HfVO4 [I41md] by r2SCAN meta-GGA → net magnetization 0.17 Bohr magnetons per atom
Mg2NiN2 [Fmmm, #69] by optB88-vdW → calculated bandgap energy 0.00 eV